Computed values

Within r2SCAN+U, MnV2O7 (space group C2) (element: Mg) is found to have a mean binding energy of Mg in the voids of 6.28 eV per atom, a mean voltage on filling with Mg of 3.14 V, a swelling on filling with Mg of 9.4 %, an energy above rivals once filled with Mg of 6 meV per atom and a mean voltage of filling it with Mg of 3.14 V.